Ti<sub>2</sub>CoCuAl<sub>4</sub> intermetallic (No. 166) was studied in SevenNet-l3i5 (machine-learned potential), where its G<sub>Hill</sub> equals 22.91 GPa, its VRH Young's modulus equals 64.66 GPa, its C<sub>11</sub> equals 153.3 GPa, its C<sub>12</sub> equals 113.4 GPa, its C<sub>13</sub> equals 81.51 GPa and its C<sub>33</sub> equals 234.4 GPa.

Within r²SCAN+D3(BJ), barium oxide (Ba<sub>3</sub>O) (No. 67) is found to have a mean atomic volume of 54.6 Å³ per atom.

ordered Zr<sub>0.75</sub>Ti<sub>0.25</sub>O<sub>2</sub> (No. 215) (-1.2% equibiaxial strain in (001)) was studied in DFT (PBEsol), where its E(ε) − E(0) equals 4.582 meV/atom and its average in-plane stress (tensile positive) equals -5.479 GPa.

Co<sub>3</sub>AgCu<sub>4</sub> intermetallic (No. 25) was studied in SevenNet-l3i5 (machine-learned potential), where its G<sub>Hill</sub> equals 50.77 GPa, its VRH Young's modulus equals 138.0 GPa, its VRH Poisson's ratio equals 0.359, its aggregate compressional wave velocity V<sub>P</sub> equals 5.035 km/s, its transverse wave speed c<sub>T</sub> in a polycrystalline solid equals 2.363 km/s and its θ<sub>D</sub>^el equals 343.1 K.